Simulation summary

We ran DFT-r2SCAN on the (010) facet of CuNi2 (space group No. 15) (8.6 Å thick film) and found that its net spin moment is 0.46 μ_B/atom.
We ran DFT-PBEsol on chromium aluminium carbide (Cr2AlC) (space group No. 166) and found that its net spin moment is 0.33 μ_B/atom.